First-principles data

With DFT (PBEsol), we obtain for orthorhombic Pt₃Rb₂Se₄ [Fmmm] a magnitude ratio of negative to positive mode contributions to the CTE at room temperature (PBEsol) of 1 %.